Calculated properties

According to HSE06 on r2SCAN+rVV10 geometries, a free-standing (-101) slab of monoclinic (P21/c) Hf0.5Zr0.5O2 with 8 cation layers (1 NH3 adsorbed on each side of the slab per 35 Å² cell, alternating Hf and Zr cation planes) (remark: this method missed its lab check; sensitive to the arrangement of H; the k-mesh can miss a band edge) has an ionisation energy from the bulk band edge (mean of both faces) of 6.29 eV.